We ran r²SCAN on Zr$_{2}$Ti$_{2}$C$_{3}$N [R-3m, no. 166] and found that its cell length a is 3.190 Å, its unit-cell parameter c is 31.24 Å, its ρ is 5.939 g/cc, its average nearest-neighbor distance is 2.226 Å and its shortest interatomic contact is 2.176 Å.

We ran GGA-PBEsol on a neutral Fr interstitial in FrAt [Pm-3m] (32-atom cell) (remark: doubtful: the moment doesn't fit the electron count, so bands are partly filled on this k-mesh) and found that its net spin magnetic moment per cell is 0.504 μ_B and its largest local spin magnetic moment μ$_{spin}$ is 0.016 μ_B.

We ran MS1 on a neutral Se antisite on the Sn site (SeSn) (next to 3 S and 3 Se) in SnGe$_{2}$SSe$_{2}$ [P3m1, no. 156] (36-atom cell, chemical potentials of the pure elements) (remark: doubtful: it includes the strain energy of another functional's geometry) and found that its formation energy is 0.61 eV.

We ran HSE on the (100) surface of In2Ga3P4As [Imm2] (8.0 Å film) and found that its calculated direct band gap is 2.072 eV.

We ran r²SCAN on Y$_{2}$GaSnGe [Cm, no. 8] and found that its bulk modulus B is 73 GPa.

We ran LDA on a (110)-oriented surface of Sc$_{3}$NiZn$_{2}$ [P4/mmm, no. 123] (slab thickness = 4.6 Å) (remark: doubtful: it includes the strain energy of another functional's geometry) and found that its surface energy σ is 1.74 J m-2.

When the (110) surface of UAu2Al2 [Cmme] (4.3 Å film) is calculated with GGA-PBEsol (remark: not the ground state), the electron work function is 4.22 eV.

We ran vdW-DF2 on the (11-20) surface of IrRhNi2Al4 [R-3m] (8.3 Å film) and found that its electron work function is 5.03 eV.

We ran GGA-PBEsol on YTi2Ru3 [P4/mmm] and found that its DOS within ~0.2 eV of E$_{F}$ is 0.382 states/eV per atom, its polycrystalline shear modulus in the Voigt-Reuss-Hill approximation is 77.92 GPa, its isotropic Young's modulus in the Voigt–Reuss–Hill (VRH) scheme is 205.0 GPa, its elastic stiffness coefficient c$_{11}$ is 347.5 GPa, its elastic stiffness coefficient c$_{12}$ is 98.32 GPa and its elastic stiffness coefficient c$_{13}$ is 115.3 GPa.

We ran r²SCAN on a neutral missing Zn atom (VZn) (site 2 of 4) in ordered Hg$_{0.5}$Zn$_{0.5}$Se$_{0.25}$Te$_{0.75}$ [Pm, no. 6] (32-atom cell, chemical potentials of the pure elements) and found that its formation energy is 2.18 eV.

We ran r²SCAN on a neutral O interstitial defect ($\mathrm{O_{i}}$) in AuAg$_{14}$Bi [Amm2, no. 38] (32-atom cell, chemical potentials of the pure elements) and found that its formation energy is 0.01 eV.

We ran SevenNet-0 (machine-learned potential) on neutral interstitial F ($\mathrm{F_{i}}$) in CsScHgF$_{6}$ [P312, no. 149] (27-atom cell, chemical potentials of the pure elements) and found that its formation energy is -0.89 eV.